Calculated properties

- SiHOC(CF₃)(CHC(CF₃)(O))* → SiOC(CF₃)(CHC(CF₃)(O))* + H* on Cu(111): optB88-vdW//rev-vdW-DF2 (remark: not checked against measurements) reaction energy (each species adsorbed separately) 0.28 eV
- amorphous InGaZnO4 with 6.9 OH per nm², band of the antisymmetric C-H stretch of CH3 bonded to Al (4 modes per cell) at the reacting site after the step O-H* + AlMe3 → O-AlMe2* + CH4, 1.2 nm² cell: PBEsol (remark: such values missed their lab check in r2SCAN+rVV10; one small patch, and a learned potential made the glass; the product may have lower forms) harmonic wavenumber (intensity-weighted mean) 3004 cm-1
- hydroxylated α-cristobalite SiO₂(101) (single silanols, 4.9 OH/nm²), band of the O-H stretch of weakly hydrogen-bonded OH bonded to Si (the higher in wavenumber of 2 such; 2 modes per cell) at the reacting site before the step O-H* + SiMe3(OMe) → O-SiMe2(OMe)* + CH4, in-plane cell area of 1.6 nm²: r2SCAN+rVV10 mean length of the stretching bonds 0.964 Å, Cartesian force constant between the bond's two atoms (along the bond) 48.9 eV/Å², hydrogen-bond length from H to O 2.55 Å
- aqueous wet-etch step in which water breaks the Si-Br bond of the post-halogen-etch silicon model cluster Si(SiH₃)₃-Br, with 1 more explicit water, in pure H2O, adduct-forming associative path: LC-ωPBE-D3(BJ)/SMD//B3LYP-D4 (remark: this method missed its lab check; no saddle was found, so a constrained structure stands in for it) Gibbs energy of the second transition state relative to the separated reactants (Si-Br breaks and H transfer, 25 °C) 71.3 kJ/mol
- the reaction SiH2I2* → SiHI2* + H* on Si/Ti-terminated Ti5Si3(0001): harmonic transition-state theory on optB88-vdW//rev-vdW-DF2 (remark: the same calculation in rev-vdW-DF2 missed its lab check on barriers; the program warned about an electronic state; an adsorbate has partly split; the barrier may be too low, as DFT didn't follow the whole path; it probably has a faster way to split) log10 of the forward rate constant in s⁻¹ (200 °C) 8.8, log10 of the forward rate constant in s⁻¹ (300 °C) 9.5, log10 of the forward rate constant in s⁻¹ (400 °C) 10.0
- gaseous Ni(CH3CH(CH3)O)(tmeda)Cl, tmeda: tetramethylethylenediamine: ωB97X-D3(BJ) dipole moment 6.50 D
- HfZrO₄ in #7, N–Ga complex (N_O–Ga_Hf), polar orthorhombic phase, Hf and Zr in alternate (001) planes, charge +3, spin 1/2, on the O site with 1 Hf and 2 Zr at a mean 2.11 Å, about C1 symmetry, nucleus: N with 2 O at 1.30 to 1.35 Å and 1 Ga at 1.93 Å, part of the defect and with the most spin: HSE06 principal ¹⁴N hyperfine value (smallest in size) 10.6 MHz, principal ¹⁴N hyperfine value (middle in size) 11.9 MHz, principal ¹⁴N hyperfine value (largest in size) 110 MHz, core-polarization part of the isotropic ¹⁴N hyperfine coupling -31.9 MHz
- Ta at the Cu(111)/bilayer graphene coincidence interface, a single solute atom per 0.66 nm², 12:13 in-plane cell ratio, misoriented by 16.1°, graphene strained -1.5%/-1.5%: r2SCAN+rVV10 (remark: not checked against measurements; an idealized interface, with no sites tried inside the graphene) segregation energy from a substitutional site in bulk Cu (negative if bound) (most stable site) -0.01 eV
- reaction Ni(CH2CHCH2)(Cp)* → Ni(CH2CCH2)(Cp)* + H* on Ni-terminated δ-Ni2Si(100) (axes b < a < c) precovered with 3.8 Cl per nm², in-plane cell area 1.05 nm²: harmonic transition-state theory on optB88-vdW//rev-vdW-DF2 (remark: the same calculation in rev-vdW-DF2 missed its lab check on clean surfaces' barriers; the layer rearranges into a higher form than its reference, and a lower one may exist; may be too fast, as any rise to the separated fragments isn't counted) log10 of the forward rate constant in s⁻¹ (200 °C) -0.6, log10 of the forward rate constant in s⁻¹ (300 °C) 1.8, log10 of the forward rate constant in s⁻¹ (400 °C) 3.5, log10 of the reaction probability per collision from the gas (300 °C, if the layer doesn't block it) 0.0
- the gas-phase reaction CoCp2 + SiF(OSiH3)3 → CoCpF + Si(OSiH3)3(cyclo[CHCHCHCHCH]), second reactant: a molecular model of a fluoride; surface modeled: silica: transition-state theory with Eckart tunneling on ωB97M-V//ωB97X-D3(BJ) (remark: not checked against measurements; needs a change of spin, so may be far slower; another path, which needs no crossing of spins, may set the rate) log10 of the reaction probability per collision (100 °C, quartet path, high-pressure limit) -25.0, log10 of the reaction probability per collision (200 °C, quartet path, high-pressure limit) -21.1, log10 of the reaction probability per collision (300 °C, quartet path, high-pressure limit) -18.5, log10 of the reaction probability per collision (400 °C, quartet path, high-pressure limit) -16.7
- amorphous In-Ga oxide (In:Ga = 1:5), In atom (neighbours O at 2.04, 2.09, 2.11, 2.13 and 2.24 Å; nearest metal Ga at 2.90 Å; 3.34 Å from the defect) at an O vacancy with one H 3.9 Å away (charge 0; as H on metal; the missing O was bonded to 1 In and 2 Ga; the metals nearest to the vacant site are Ga at 1.8 Å, In at 1.8 Å, Ga at 2.3 Å, In at 3.3 Å and Ga at 3.5 Å): HSE06 on r2SCAN geometries (remark: a learned potential made the glass; this form is never the stable one in HSE06) net s spin on the atom (in its PAW sphere) -0.002 electrons, net p spin on the atom (in its PAW sphere) -0.002 electrons, net d spin on the atom (in its PAW sphere) 0.000 electrons
- the reaction MoO2Br2* → MoO2Br* + Br* on Mo(321) precovered with 10.8 H per nm², 1.11 nm² cell: optB88-vdW//rev-vdW-DF2 (remark: the same calculation in rev-vdW-DF2 missed its lab check on clean surfaces' barriers; the layer rearranges into a higher form than its reference, and a lower one may exist) energy of the transition state relative to the gas-phase reactant -4.66 eV